First-principles data

compound, space group, case, method, mean distance to the closest neighbouring atom [Å], min. Nb–1NN distance [Å], distance from niobium to the furthest atom in its first coordination sphere [Å]
Nb4S3Se5, P3m1, "+3% biaxial strain in the (0001) plane, other dimensions held", PBE+D3(BJ), 2.553, 2.487, 2.629